amorphous indium zinc oxide with an atomic In:Zn ratio of 1:2, O atom (bonded to 4 In; 2.73 Å from the defect) at interstitial H (charge -1; as a hydroxyl; nearest metals Zn at 2.4 Å, Zn at 2.4 Å, In at 2.6 Å, In at 2.7 Å and Zn at 2.7 Å) by HSE06 on r²SCAN geometries (remark: such values missed their lab check; a learned potential made the glass; it may ionize in a larger cell; metals trap two of the electrons, and in HSE06 such forms are almost never as stable as charge +1; includes a lasting rearrangement of the glass) → quadrupole coupling C_Q of ¹⁷O -3.50 MHz
gas-phase ion-pair formation e⁻ + Nb(SiMe3)F4 → NbF4⁻ + SiMe3⁺ + e⁻ by ωB97M-V//ωB97X-D3(BJ) (remark: not checked against measurements) → thermochemical threshold energy at 0 K 6.43 eV